Calculated properties

LDA gives a neutral vacancy on the S sublattice (V_S) (site 6 of 10) in NbW4S10 (No. 8) (30 atoms per supercell) a density of states within about 0.4 eV of the Fermi level of 0.273 states/eV per atom.